PET-OMAD-S (machine-learned potential) gives SnSi3CGe3 [Cm] a G_H of 50.85 GPa, a VRH-averaged elastic modulus E of 128.1 GPa, a Poisson's ratio (Hill) of 0.259, a hardness (Vickers, empirical estimate) of 7.678 GPa, a longitudinal acoustic velocity (polycrystalline average) of 5.791 km s⁻¹ and a shear sound speed (polycrystalline) of 3.301 km s⁻¹.
PET-OMat-S (machine-learned potential) predicts that B2 CoFe [Pm-3m] has a G_H of 78.63 GPa, a VRH-averaged elastic modulus E of 205.7 GPa, a c11 of 232.4 GPa, a c12 of 151.6 GPa and a c44 of 122.5 GPa.